Computed values

r²SCAN gives La12TiV13O42 (space group P1) a density of 6.21 g/cm^3, a formation energy with respect to competing phases of 12 meV/atom and a crystal binding energy relative to isolated atoms of 6.67 eV/atom.
r²SCAN+rVV10 gives aluminium monoselenide (space group P6_3/mmc, no. 194) a density of 3.51 g/cm^3 and a crystal binding energy relative to isolated atoms of 4.04 eV/atom.
r²SCAN predicts that FeRh3Be16Al4 (space group P-43m) has a density of 4.60 g/cm^3, a formation energy with respect to competing phases of 5 meV/atom, a crystal binding energy relative to isolated atoms of 4.48 eV/atom and a DOS at EF of 0.20 per eV per atom.
r²SCAN predicts that PbGdFeTiO6 (space group P2_1, no. 4) has a density of 7.84 g/cm^3 and a crystal binding energy relative to isolated atoms of 5.94 eV/atom.
r²SCAN gives TaNiAl (space group F-43m, no. 216) a density of 9.37 g/cm^3 and a formation energy with respect to competing phases of 105 meV/atom.
GGA-PBEsol gives AlSi2ON3 (space group P2_1/m, no. 11) a density of 3.08 g/cm^3 and a formation energy with respect to competing phases of 75 meV/atom. As measured, AlSi2ON3 (β, P63/m) has a density of 3.123 g/cm³ (calculated from lattice parameters).
r²SCAN gives GeSiO4 (space group P3_121, no. 152) a density of 3.50 g/cm^3 and a crystal binding energy relative to isolated atoms of 5.70 eV/atom.
r²SCAN predicts that silver aluminium oxide (space group Pna2_1, no. 33) has a density of 5.44 g/cm^3, a formation energy with respect to competing phases of 83 meV/atom and a crystal binding energy relative to isolated atoms of 5.13 eV/atom.
r²SCAN predicts that PbSb2O6-type SrSb2O6 (space group P-31m) has a density of 5.42 g/cm^3, a formation energy with respect to competing phases of -104 meV/atom and a crystal binding energy relative to isolated atoms of 4.74 eV/atom.
r²SCAN gives Pt4HgZn3 (space group P4/mmm) a density of 16.27 g/cm^3, a formation energy with respect to competing phases of 30 meV/atom, a crystal binding energy relative to isolated atoms of 3.91 eV/atom and a DOS at EF of 0.23 per eV per atom.
HSE gives MgTi10WO24 (space group Immm, no. 71) a density of 4.74 g/cm^3 and a formation energy with respect to competing phases of 41 meV/atom.
r²SCAN predicts that ScGe3 (space group Pm-3m, no. 221) has a density of 6.05 g/cm^3, a formation energy with respect to competing phases of 227 meV/atom, a crystal binding energy relative to isolated atoms of 4.14 eV/atom and a DOS at EF of 0.55 per eV per atom.
vdW-DF-cx gives Cs2W3Mo3Te3Se3 (space group P-6, no. 174) a density of 7.51 g/cm^3 and a formation energy with respect to competing phases of 27 meV/atom.
r²SCAN predicts that ZrNb8 (space group I4/mmm) has a density of 8.29 g/cm^3, a formation energy with respect to competing phases of 35 meV/atom, a crystal binding energy relative to isolated atoms of 6.31 eV/atom and a DOS at EF of 1.49 per eV per atom.
GGA-PBEsol predicts that BaPd5Sb4 (space group I-4, no. 82) has a density of 8.25 g/cm^3, a formation energy with respect to competing phases of 112 meV/atom and a DOS at EF of 0.40 per eV per atom.
r²SCAN predicts that PtTiO4 (space group P21/m) has a density of 7.39 g/cm^3, a formation energy with respect to competing phases of 52 meV/atom and a crystal binding energy relative to isolated atoms of 5.54 eV/atom.
r²SCAN+U predicts that Na2PbNiO4 (space group P2/m, no. 10) has a density of 6.56 g/cm^3 and a formation energy with respect to competing phases of 21 meV/atom.
r²SCAN predicts that CsBa5Ta4Nb2O18 (space group P-6m2, no. 187) has a density of 7.84 g/cm^3, a formation energy with respect to competing phases of 81 meV/atom, a crystal binding energy relative to isolated atoms of 6.60 eV/atom and a DOS at EF of 0.17 per eV per atom.
r²SCAN predicts that lanthanum oxide fluoride (space group F-43m, no. 216) has a density of 6.09 g/cm^3 and a crystal binding energy relative to isolated atoms of 6.66 eV/atom. In the lab, LaOF (phase not stated) shows a density of 6.02 g/cm³.
r²SCAN gives Be2GeO4 (space group Pnnm) a density of 4.61 g/cm^3, a formation energy with respect to competing phases of 107 meV/atom and a crystal binding energy relative to isolated atoms of 5.65 eV/atom. When Be2GeO4 (R-3) is measured, the density is 3.868 g/cm³.
r²SCAN gives scandium zirconate (space group P-1, no. 2) a density of 4.81 g/cm^3, a formation energy with respect to competing phases of 21 meV/atom and a crystal binding energy relative to isolated atoms of 7.31 eV/atom.
r²SCAN predicts that PmPd7H2 (space group Fm-3m) has a density of 10.94 g/cm^3, a formation energy with respect to competing phases of 0 meV/atom and a DOS at EF of 0.26 per eV per atom.
r²SCAN predicts that CaMgMn2O4 (space group R-3m) has a density of 4.45 g/cm^3, a formation energy with respect to competing phases of 72 meV/atom and a crystal binding energy relative to isolated atoms of 5.13 eV/atom.
r²SCAN+rVV10 gives Li2Ca3Ge2Te4Se2 (space group R-3m) a density of 4.61 g/cm^3, a formation energy with respect to competing phases of 78 meV/atom and a crystal binding energy relative to isolated atoms of 3.80 eV/atom.
r²SCAN gives NaHf5Al4C8 (space group R-3m, no. 166) a density of 8.34 g/cm^3, a formation energy with respect to competing phases of 41 meV/atom, a crystal binding energy relative to isolated atoms of 6.67 eV/atom and a DOS at EF of 0.06 per eV per atom.
r²SCAN+rVV10 gives Be3SnTe4 (space group Pm, no. 6) a density of 5.33 g/cm^3 and a crystal binding energy relative to isolated atoms of 3.45 eV/atom.
GGA-PBEsol predicts that NaCaNi2H6 (space group Fm-3m, no. 225) has a density of 3.87 g/cm^3, a formation energy with respect to competing phases of -23 meV/atom and a DOS at EF of 0.16 per eV per atom.
r²SCAN+rVV10 gives ZnInNS (space group R3m, no. 160) a density of 5.45 g/cm^3, a formation energy with respect to competing phases of 50 meV/atom and a crystal binding energy relative to isolated atoms of 3.56 eV/atom.
r²SCAN predicts that Ra2BaNb2O8 (space group C2/c, no. 15) has a density of 6.33 g/cm^3, a formation energy with respect to competing phases of 15 meV/atom and a crystal binding energy relative to isolated atoms of 6.23 eV/atom.
r²SCAN predicts that Sn3Ge5Si2O20 (space group P2, no. 3) has a density of 6.21 g/cm^3, a formation energy with respect to competing phases of 52 meV/atom and a crystal binding energy relative to isolated atoms of 5.20 eV/atom.
r²SCAN predicts that HfIr6InB (space group P4/nmm, no. 129) has a density of 18.50 g/cm^3, a formation energy with respect to competing phases of -13 meV/atom, a crystal binding energy relative to isolated atoms of 6.98 eV/atom and a DOS at EF of 0.39 per eV per atom.
r²SCAN predicts that CaNb2CN2 (space group R-3m, no. 166) has a density of 6.26 g/cm^3, a formation energy with respect to competing phases of 70 meV/atom, a crystal binding energy relative to isolated atoms of 6.45 eV/atom and a DOS at EF of 0.19 per eV per atom.